First-principles data

## Ti2ZnSn (Pmmm)
PW91 results
density of states within about 0.4 eV of the Fermi level: 0.769 states/eV per atom

## Ni2CuTe4 (#227)
MACE-MPA-0 (machine-learned potential) results
bulk modulus: 64 GPa

## VReSi4, (100)-oriented film, about 8 Å thick ({001} on the underlying tetragonal axes), with Sn for the outermost Si
PBE results
work function: 4.68 eV

## Ni4Pt2Si3 (#38)
WC results
remark: doubtful: it includes the strain energy of another functional's geometry
energy of formation: -0.58 eV/atom

## Ga3Al2As5 (#44)
PBE results
lattice constant a: 4.075 Å
lattice constant b: 20.35 Å
lattice constant c: 5.747 Å
density: 4.444 g/cm³
mean distance to the nearest neighbour: 2.487 Å
shortest distance between two atoms: 2.483 Å

## In5GaSe6 (#8), nanosheet, 1 layer
PBE+D3(BJ) results
remark: doubtful
electron affinity: 4.39 eV

## B2AsSb (11-20) (#160), 3.5 Å film
r2SCAN results
calculated band gap: 1.29 eV

## beta-H2CoO2, nanosheet, 1 layer
rev-vdW-DF2 results
cleavage energy: 0.54 J/m2

## beta-LiPb (110), 22.7 Å film
PBE+SOC results
remark: doubtful
density of states within about 0.2 eV of the Fermi level: 0.396 states/eV per atom

## Ca2AsP5 (#8)
r2SCAN results
volume: 20.8 Å³/atom

## InGaNAs (R3m)
LDA results
remark: doubtful: it includes the strain energy of another functional's geometry
energy of formation: 0.09 eV/atom

## InGa2As2Sb (P3m1), (11-20) surface, 4.3 Å film
r2SCAN results
mean distance to the nearest neighbour: 2.479 Å
distance between the film's outermost nuclei: 3.266 Å
shortest distance between two atoms: 2.393 Å

## HfRuP (#157), neutral vacancy on the P sublattice (VP) (next to 6 Hf and 3 Ru), 27-atom cell, from the pure elements
SevenNet-l3i5 (machine-learned potential) results
defect formation energy: 3.18 eV

## NbWSe4 (#187), substitutional Sb on the Se site (SbSe) (next to 3 Nb), 1 in 16
rev-vdW-DF2 results
density of states within about 0.4 eV of the Fermi level: 0.399 states/eV per atom

## Sn2CSi9 (#143)
r2SCAN results
remark: doubtful: the gap is so narrow that the bands may be inverted
hole mass (harmonic mean over directions): 0.255 m_e

## L11 PtCu (R-3m), (10-10) surface, 4.7 Å film
PBE results
density of states within about 0.2 eV of the Fermi level: 0.935 states/eV per atom